alpha-cristobalite SiO2 (101) surface, single silanol coverage 4.9 /nm², reaction Ru(chd)(CO)3 → Ru(chd)(CO)2* + CO (neutral ligand's displacement; chd = 1,3-cyclohexadiene), surface supercell of 1.63 nm² by r²SCAN+rVV10 → Bader charge of the reacting O atom at the transition state -1.43 e, Bader charge of the reacting Ru atom at the transition state 0.84 e, Bader charge of the reacting C atom at the transition state 1.14 e